Calculated properties

We ran r2SCAN+rVV10//rev-vdW-DF2 on the reaction Hf(cyclo[CCHCHCHCH])CpCl2* → HfCpCl2* + cyclo[CCHCHCHCH]* on Si-terminated HfSi(210) (axes b < c < a) (remark: this method puts whole depositions too far uphill; an adsorbate's ring lies on the surface, and has nearly left its metal) and found that its reaction energy with each species adsorbed separately is -0.82 eV.
We ran rev-vdW-DF2 on the reaction Me-amd* → CH3NC(CH3)NCH2* + H* on Sc/Si-terminated ScSi(010) (axes c < a < b) (Me-amd: N,N'-dimethylacetamidinate) (remark: not checked against measurements) and found that its reaction energy with each species adsorbed separately is 0.45 eV.